{"compound": "Pt₂LaP₂", "space_group": "#129", "method": "r2SCAN", "nearest-neighbour Pt–P distance [Å]": 2.42, "nearest-neighbour La–P distance [Å]": 3.20}